Calculated properties

α-Al2O3 (R-3c), Ge on Al's site, charge 0, spin 1/2, about C3 symmetry, nucleus: Al with 6 O at 1.84 to 1.99 Å, 3.46 Å from the atom with the most spin, mean of 3 alike | HSE06 (remark: this charge is never the stable one) | ²⁷Al quadrupolar coupling constant: -3.19 MHz | EFG asymmetry parameter η: 0.70 | Voronoi spin population of the atom: 0.002 electrons | p contribution to the site's PAW-sphere spin magnetisation: 0.001 electrons | d contribution to the site's PAW-sphere spin magnetisation: 0.001 electrons
normal-density amorphous SiO2 prepared by bond switching with a single Al interstitial, Fermi level at the middle of the band gap | HSE06 on r²SCAN geometries (remark: not checked against measurements; the glass is a bond-switching model) | thermodynamically stable charge state: 1 e
gas-phase dissociation Ti(NHMe)4⁺ → Ti(NHMe)3⁺ + NHMe | ωB97M-V//ωB97X-D3(BJ) (remark: not checked against measurements) | dissociation energy at 0 K: 2.06 eV
a-SiO2 slab with 4.1 surface OH per nm², reaction [C2H3O2]* + AlMe3 → Me* + [C2H3O2]AlMe2 (AlMe3 = trimethylaluminium) at a full inhibitor layer of acetic acid (bound by AcOH + OH* → C2H3O2* + H2O; 3.4 per nm²), A = 1.45 nm², P = 10 Pa | transition-state theory on r²SCAN+rVV10 (remark: not checked against measurements; from a constrained structure, not a true saddle; one patch of a glass that a learned potential made; the slab has a lower form; with estimated vibrations) | lg(r_net / s⁻¹) per site, competing pathways excluded, T = 150 °C: -2.0 | lg(r_net / s⁻¹) per site, competing pathways excluded, T = 250 °C: -1.6 | lg(r_net / s⁻¹) per site, competing pathways excluded, T = 350 °C: -1.6
amorphous In-Ga-Zn oxide (In:Ga:Zn = 1:3:2), O atom (bonded to 2 Ga and 2 Zn; 2.48 Å from the defect) (the higher in shift of 2 such) at an O vacancy holding two H (charge 0; as two H on metals; the missing O was bonded to 1 Ga and 3 Zn; nearest metals Ga at 1.8 Å, Zn at 2.0 Å, Zn at 2.2 Å, Zn at 2.2 Å and Ga at 3.0 Å) | r2SCAN (remark: not checked against measurements; a learned potential made the glass; with the core hole its sign may differ) | O 1s XPS binding energy shift (initial-state approximation) referenced to the mean of all O sites in the defect-free film: 0.44 eV | initial-state oxygen 1s core-electron binding energy minus that of the same atom without the defect: 0.39 eV
gas-phase reaction Cu(hfac)(NCMe) → Cu(hfac) + MeCN, NCMe: acetonitrile, hfac: hexafluoroacetylacetonato | a collision-limit estimate on ωB97M(2)//PBE0-D3(BJ) (remark: not checked against measurements) | log10(k∞,max/s⁻¹) at 200 °C: 0.1 | log10(k∞,max/s⁻¹) at 300 °C: 3.0 | log10(k∞,max/s⁻¹) at 400 °C: 5.0
the reaction Ir(CH2CHCH2)2* → Ir(CH2CHCH2)(CH2CCH2)* + H* on Ir(111) | RPBE//rev-vdW-DF2 (remark: the barrier may be far too high, as the path may not begin at the reactant's lowest pose) | activation energy from the adsorbed reactant: 0.43 eV
ZnF2(110) with a single ZnF2 unit added, reaction ZnCl* + F* + HCl(g) → ZnCl2* + HF(g) at the added Zn atom (originally bonded to 5 F), cell area 1.65 nm² | ωB97M-V//r²SCAN+rVV10 (remark: not checked against measurements) | energy change on ligand uptake: -0.34 eV